Computed values

[r²SCAN+rVV10] α-cristobalite SiO2(101) at a single-silanol coverage of 4.9 groups/nm², etch step (*O)3SiF + SF4(g) → (*O)2SiF2 + *OSF3 (SF4 breaking the Si-O back bond), cell area 1.63 nm² (remark: charges from the smooth valence density): Bader charge of the reacting Si atom at the transition state = 3.26 e, Bader charge of the reacting O atom at the transition state = -1.38 e, Bader charge of the reacting S atom at the transition state = 2.53 e, Bader charge of the reacting F atom at the transition state = -0.83 e